Calculated properties

crystal & space group & method & result \\
\hline
GaInSr3Si2 & Imm2 & r2SCAN & reflectivity (450 nm) 45 %; reflectivity (550 nm) 44 %; reflectivity (633 nm) 38 %; reflectivity (650 nm) 38 % \\
SiSe2F5 & C2/m & r2SCAN+rVV10 & visible light transmission (VLT) through a 10 nm film 97 %; spectral extent of optical hyperbolicity 0.97 eV; average interband ε₂ between 800 and 2500 nm 0.00 \\
FeRaO2Br & Cmcm & r2SCAN+U & electron effective mass along c 0.97 m_0; effective electron mass in the a direction 8.5 m_0 \\
Ca2Ni4GeSi & P-3m1 & r2SCAN & incompressibility 86 GPa \\
Sc2ZnIn & P4/mmm & r2SCAN & volume 20.3 Å3/atom \\
CuK2Rb3Sb2 & R-3m & r2SCAN+rVV10 & volume 36.7 Å3/atom \\
Rh6TiSc & P4/mmm & r2SCAN & dip position in the reflection spectrum 440 nm; reflectivity at the dip 56 % \\
CuPdSrBa & R3m & r2SCAN+rVV10 & Im ε_inter at ħω = 0.5 eV 22; Im ε_inter at ħω = 0.75 eV 31; Im ε_inter at ħω = 1 eV 19; Im ε_inter at ħω = 1.25 eV 15; Im ε_inter at ħω = 1.5 eV 14; Im ε_inter at ħω = 2 eV 7.9 \\
PdPt2Te4 & C2/m & r2SCAN & DOS at EF 0.36 per eV per atom \\
Zr8C4N3 & C2/m & r2SCAN & zirconium 4d occupation number per atom 2.7; occupied Zr 4d band center relative to the Fermi level -3.32 eV; carbon 2p occupation number per atom 3.3; occupied C 2p band center relative to the Fermi level -3.24 eV; nitrogen 2p occupation number per atom 4.1; occupied N 2p band center relative to the Fermi level -4.55 eV \\
AgCuSr2As2 & P-6m2 & r2SCAN & ΔEf -0.91 eV/atom \\
Fe2Mg3O7 & Cmc21 & HSE06 & calculated band gap Eg 1.50 eV \\